Au2P3 (C2/m) was studied in r2SCAN meta-GGA, where its magnetization M equals 0.0 Bohr magnetons per atom.

InSeCl (P21/m) was studied in r2SCAN+rVV10, where its magnetization M equals 0.0 Bohr magnetons per atom.

Within r2SCAN meta-GGA, BaZn3Sb3 (C2/m) is found to have a magnetization M of 0.0 Bohr magnetons per atom.

Al3B4 (Immm) was studied in r2SCAN meta-GGA, where its magnetization M equals 0.0 Bohr magnetons per atom.

Within r2SCAN meta-GGA, Ga3Al4Si3As6 (R3m) is found to have a magnetization M of 0.0 Bohr magnetons per atom.

Li6NBr3 (Fm-3m) was studied in r2SCAN+rVV10, where its magnetization M equals 0.0 Bohr magnetons per atom.

Ba2CuSe (Cmcm) was studied in r2SCAN meta-GGA, where its magnetization M equals 0.0 Bohr magnetons per atom.

Within r2SCAN meta-GGA, WSb2O6 (Pc) is found to have a magnetization M of 0.0 Bohr magnetons per atom.

Y3Ni (Pnma) was studied in r2SCAN meta-GGA, where its magnetization M equals 0.2 Bohr magnetons per atom.

Na2LiTbCl6 (R3) was studied in DFT (PBEsol) (remark: 4f moments left out), where its magnetization M equals 0.0 Bohr magnetons per atom.

CaMgRhH6 (F-43m) was studied in r2SCAN meta-GGA, where its magnetization M equals 0.0 Bohr magnetons per atom.

Within DFT (PBEsol), Ba2PtBi2 (Immm) is found to have a magnetization M of 0.0 Bohr magnetons per atom.